Calculated properties

clean Si(001)-2×1, strained by −3.0% in its plane, with its top layer of Sb, reaction 2 Sb (top layer) → Sb2(g) + a dimer vacancy (desorption of a group V dimer) at the two atoms of one dimer (bare Sb and bare Sb), in-plane supercell area 2.22 nm² by r2SCAN+rVV10 -> length of the shortest of 4 scissile Sb–Si bonds in the TS geometry 2.89 angstrom, length of the longest of 4 scissile Sb–Si bonds in the TS geometry 3.55 angstrom, lower bound on the imaginary frequency of the transition state 156 cm-1